Calculated properties

Nb3ZrBi2P2 (P3m1); DFT (LDA); density of states within about 0.2 eV of the Fermi energy: 0.601 states/eV per atom
HgCdSe2 (P3m1); DFT-PBEsol; mean atomic volume: 28.7 Å3/atom